With N12, we obtain for TiCrSe2 (space group P-31m) a total magnetic moment per atom of 0.40 μB per atom.

Calculations on CSn3 (space group P3m1) with HISS yield a cell volume per atom of 22.9 Å³ per atom.

Calculations on La4GeP (space group P4/mmm) with PET-MAD-S 1.6 (machine-learned potential) (remark: without LO-TO splitting) yield a top zone-centre optical mode of 247 1/cm.

With HSE06, we obtain for In3Al2As3Sb2 (space group R3m) ((10-10) in-plane biaxial strain of +1.5%) a strain energy per atom of 4.587 meV atom⁻¹ and a direction-averaged in-plane stress σ_ip (positive for tension) of 1.557 GPa.